Within TASK on r²SCAN geometries, Zn2SnO4 (P4122) with a 3.12% W fraction on the Zn sublattice (7.7×10²⁰ cm⁻³) (periodic array of neutral dopants, site beside 6 O, at the undoped r2SCAN lattice, site symmetry 2, no spin-orbit coupling) (remark: not checked against measurements) is found to have a theoretical mean energy of the majority-spin in-gap impurity band above the valence band maximum of 2.57 eV, a theoretical onset of the in-gap majority-spin impurity band (VBM set to zero) of 2.35 eV, a theoretical top of the spin-up (majority) in-gap impurity band, referenced to the valence band top of 2.71 eV, an occupied fraction of the impurity-derived majority-spin gap states of 100 %, a projection of the spin-up (majority) in-gap impurity band onto the W atom of 78 % and a percentage of the dopant-induced majority-spin band in the gap residing on the atoms next to tungsten of 13 %.
An Al atom (bonded to 1 F at 1.73 Å and 4 O at 1.80 to 1.96 Å; bonded to the added F; 1.7 Å into the amorphous Al2O3 from the interface) at an O vacancy with added F (charge +1; 1.4 Å into the amorphous Al2O3 from the interface) in a stack of a-Al2O3 on bixbyite-type In2O3(001) was studied in r²SCAN ΔSCF on HSE06 geometries (remark: atoms' shifts narrowly missed their lab check; one small model of the interface; the frozen core made Al's shifts 12% off in test molecules), where its Al 2p BE shift (reference: mean peak position inside the amorphous Al2O3, defect absent) equals 0.42 eV.
A surface Mo atom (bonded to 10 Mo, and to Ti and Br of the adsorbate; level with the adsorbate-free surface's top heavy atom; one of 4 alike) beside reacted TiBr4 (split into Br2Ti (on Mo) and 2 × Br (on Mo)) on clean Mo(110) surface (coverage 0.89 per nm²) was studied in r²SCAN+rVV10 (remark: other products may be lower), where its lower end of the Mo–Mo bond-length range equals 2.68 Å, its maximum Mo–Mo bond length equals 3.15 Å, its r(Mo_surf–Ti_ads) equals 2.61 Å and its r(Mo_surf–Br_ads) equals 2.70 Å.
Within optB86b-vdW on r²SCAN geometries, an Y dopant on a Mo site (Y_{Mo}) in trimolybdenum silicide (Pm-3n, #223) (remark: not checked against measurements) is found to have an Y impurity formation energy, referenced to bulk Y and bulk Mo of 1.48 eV.
Within r²SCAN-D4//ωB97X-D3(BJ), the gas-phase ligand exchange Rh(C2H4)2(acac) + SiH3N(CH3)2 → Rh(N(CH3)2)(C2H4)2 + SiH3OC(CH3)(CHC(CH3)(O)) (acac: acetylacetonate) (remark: not checked against measurements) is found to have an enthalpy change of the reaction at 298 K of 151.9 kJ/mol.
Within LAK on r²SCAN geometries, a Ga atom (bonded to 4 O; 3.88 Å from the defect) at an O vacancy (charge +2; the missing O was bonded to 3 Ga; nearest metals Ga at 2.1 Å, Ga at 2.3 Å, Ga at 2.7 Å, Ga at 2.7 Å and Ga at 3.8 Å) in amorphous In-Ga-O with In:Ga = 1:5 (remark: such values missed their lab check; a learned potential made the glass) is found to have a ⁷¹Ga C_Q of 17.8 MHz.
Within r²SCAN+rVV10//rev-vdW-DF2, CO adsorbed on the Si-terminated TaSi2(10-12) surface pre-covered by 5.9 O nm⁻² (1.53 nm² cell) (remark: the same calculation in rev-vdW-DF2 missed its lab check on clean surfaces; the surface itself rearranges) is found to have an energy of adsorption (negative = exothermic) of -1.60 eV and a weakening of adsorption relative to the clean surface (positive if weaker) of -0.10 eV.
The reaction AlCl3 → AlCl2* + Cl* (dissociative adsorption) on bare TiN(100) surface (1.16 nm² cell) was studied in r²SCAN+rVV10 (remark: its electronic state is in doubt), where its ZPE(TS) − ZPE(adsorbed state) equals -0.03 eV and its zero-point energy correction to the adsorption energy before reaction equals 0.04 eV.
Gallium atoms randomly occupying silicon lattice sites in nickel monosilicide (Pnma, #62) (3.1 per 100 lattice sites, or 6% of the Si sites) was studied in DFT-PBEsol, where its typical dNN(Ga–Ga) equals 4.55 Å, its typical nearest-neighbor distance from Ga to Si equals 2.69 Å, its typical nearest-neighbor distance from Ga to Ni equals 2.34 Å, its typical dNN(Si–Si) equals 2.64 Å, its typical nearest-neighbor distance from Si to Ni equals 2.27 Å and its typical dNN(Ni–Ni) equals 2.64 Å.
an α-In2Se3-type GaInTe3 monolayer ordered Te-Ga-Te-In-Te upward (relaxed from a polar start, fourfold metal below and sixfold above) was studied in DFT-PBEsol (remark: not checked against measurements), where its lattice constant a equals 4.208 Å, its separation of the two outermost atomic planes equals 7.05 Å, its height of the middle anion above the metals' mean equals 0.374 Å, its out-of-plane dipole moment per unit area P_2D (positive upward) equals -7.96 pC/m and its vacuum-to-vacuum electrostatic potential step (top minus bottom) equals -0.899 V.
Within harmonic transition-state theory on RPBE//rev-vdW-DF2, CH3OH* → CH3* + OH* on Al-terminated Ni2Al3(10-11) is found to have a decadic logarithm of the forward rate coefficient in s⁻¹ at 200 °C of 5.3, a decadic logarithm of the forward rate coefficient in s⁻¹ at 300 °C of 6.8, a decadic logarithm of the forward rate coefficient in s⁻¹ at 400 °C of 7.9, a log10 of the reverse rate coefficient in s⁻¹ per surface site at 300 °C, for unit coverages of the reacting species of -13.7 and a common logarithm of the reaction probability per molecule striking the surface from the gas at 300 °C of -5.7.
Within transition-state theory on RPBE with PBEsol's prefactor, an individual B atom on the (211) surface of W (remark: the same calculation in r2SCAN+rVV10 missed its lab check on barriers) is found to have a surface-diffusion hop rate per path, lowest-barrier direction, 25 °C of 0.00096 s⁻¹, a surface-diffusion hop rate per path, lowest-barrier direction, 100 °C of 1.7 s⁻¹, a surface-diffusion hop rate per path, lowest-barrier direction, 250 °C of 8200 s⁻¹ and a surface-diffusion hop rate per path, lowest-barrier direction, 400 °C of 920000 s⁻¹.
Within hybrid DFT (HSE06), a vanadium dopant on an In site in InAl7N8 (Cm, #8) (an ordered alloy) (remark: this method missed its lab check on levels) is found to have a PL band width W(300 K) for hole capture by the 0 state of 0.64 eV.
The band of the bend of NH bonded to two Si (2 modes per cell) at the reacting site before the step N-H* + SiCl4 → N-SiCl3* + HCl on β-Si3N4(0001) with 6.0 NH2 and 6.0 NH per nm² (1.5 nm² cell) was studied in DFT-PBEsol (remark: not checked against measurements), where its surface-normal component of the infrared intensity per cell equals 17 km/mol.
Within rev-vdW-DF2, the band of the rock of CH3 bonded to C (mixed with the skeletal bend at N bonded to two C and Ru; the 5th highest in wavenumber of 5 such; one mode per cell) at the reacting site after the step SiH3(NiPr2) → SiH3* + NiPr2* on clean Ru(0001) surface (1.0 nm² cell) (remark: not checked against measurements; the product may have lower forms) is found to have a surface-normal component of the infrared intensity per cell of 0.0 km/mol.
Within r²SCAN+rVV10, the band of the antisymmetric Si-O stretch of O bonded to Mg and two Si (mixed with the bend of OH bonded to Si; 2 modes per cell) at the reacting site before the step Mg-O-H* + HfCl4 → Mg-O-HfCl3* + HCl (earlier: MgCp2 binds at O-H and loses Cp as CpH, then H2O replaces the grafted group's Cp with OH, releasing CpH) on α-cristobalite SiO2(101) with 4.9 single silanols per nm² (1.6 nm² cell) (remark: such values missed their lab check in r2SCAN+rVV10; other bonds also changed, which the equation doesn't show) is found to have an ω_harm (lowest mode of the band) of 977 cm⁻¹, a harmonic vibrational frequency of the band's highest mode of 988 cm⁻¹, a harmonic wavenumber for polarization perpendicular to the surface of 987 cm⁻¹ and a harmonic wavenumber for an electric field parallel to the surface of 979 cm⁻¹.
Within PBEsol on r²SCAN+rVV10 geometries, rock-salt MgO with 1 Ga and 1 Li on Mg sites in a 16-formula-unit supercell (lowest arrangement found, stress-free, space group I4/mmm, pseudocubic axes a ≤ b ≤ c) (remark: not checked against measurements) is found to have a mean Z*aa(Mg) of 1.97 e, a mean Mg BEC along b of 1.97 e, a mean cc component of the Born effective charge tensor of Mg of 1.96 e, a mean Z*aa(Li) of 1.08 e, a mean Li BEC along b of 1.08 e and a mean cc component of the Born effective charge tensor of Li of 1.20 e.
An O atom (neighbours Ga at 1.82 Å (which has 4 O), Ga at 2.07 Å (4 O), In at 2.12 Å (6 O); 3.53 Å from the defect) at an O vacancy holding one H (charge -1; as H on metal; the missing O was bonded to 1 In, 1 Ga and 2 Zn; nearest metals Zn at 1.3 Å, Ga at 1.9 Å, Zn at 1.9 Å, In at 2.6 Å and Ga at 3.2 Å) in amorphous phase of InGaZnO4 (3 K/ps quench) was studied in HSE06 ΔSCF on r²SCAN geometries (remark: not checked against measurements; a learned potential made the glass; it may ionize in a larger cell; metals trap two of the electrons, and in HSE06 such forms are almost never as stable as charge +1; without the cell's charged background, about 0.2 eV higher per unit of positive charge), where its O 1s chemical shift in binding energy, referenced to the average of all O sites in the defect-free film equals -0.49 eV.
A Co interstitial defect (Co_{i}) in diamond-cubic germanium (at the measured lattice, charge +1, spin 1, about Td symmetry, nucleus: Co with 10 Ge at 2.52 to 2.85 Å, part of the defect and with the most spin) was studied in hybrid DFT (HSE06), where its N↑ − N↓ in the atom's Voronoi cell equals 1.886 electrons, its s-projected spin magnetization within the atom's PAW sphere equals 0.012 electrons, its p-orbital spin population in the atom's PAW sphere equals 0.010 electrons and its d contribution to the site's PAW-sphere spin magnetisation equals 1.858 electrons.
A Ga atom (bonded to 4 O; 2.85 Å from the defect) at an O vacancy holding one H (charge -1; as H on metal; the missing O was bonded to 3 Ga; nearest metals Ga at 1.4 Å, Ga at 1.5 Å, Ga at 2.6 Å, Ga at 2.8 Å and Ga at 3.4 Å) in amorphous Ga2O3 was studied in DFT (r2SCAN) (remark: not checked against measurements; a learned potential made the glass; the structure isn't a minimum in HSE06; metals trap two of the electrons; without the cell's charged background, about 0.2 eV higher per unit of positive charge; with the core hole its sign may differ), where its initial-state chemical shift of the Ga 1s binding energy from its mean in the defect-free film equals 0.30 eV and its Ga 1s binding energy shift without final-state effects, relative to the same atom in the absence of the defect equals -0.04 eV.
AlClI2(ads) → AlClI(ads) + I(ads) on Al-terminated D023-ZrAl3(110) was studied in RPBE//rev-vdW-DF2 (remark: the saddle is mainly another motion than the bond's breaking), where its intrinsic activation energy of the surface step, from the adsorbed reactant equals 0.02 eV and its transition-state energy referenced to the vapour-phase reactant equals -1.51 eV.
gaseous GaCl(NMe2)2 (name: chlorobis(dimethylamido)gallium) was studied in G0W0@ωB97X-D3(BJ)//ωB97X-D3(BJ), where its IE of occupied level 1, numbered from the top with degenerate levels merged equals 8.3 eV.
Within r²SCAN-D4/SMD//B3LYP-D4 with no outer waters and a literature proton hydration energy, the acid dissociation [Ca(C3H2O4)(H2O)7] ⇌ [Ca(C3H2O4)(OH)(H2O)5]⁻ + H2O + H⁺ in aqueous solution (ligand, in any protonation state: malonate) (remark: the same calculation in ωB97M-V/SMD missed its lab check; the method's mean absolute error on like measurements is 4.0 log units) is found to have a pK_a at 25 °C of 16.5.
Within DFT-PBEsol, an isolated Au adatom on clean m-HfO2(-111) (remark: the same calculation in r2SCAN+rVV10 missed its lab check on barriers) is found to have a lowest hopping diffusion barrier of 0.341 eV and an activation energy for surface diffusion by hopping, second-lowest-barrier direction of 0.423 eV.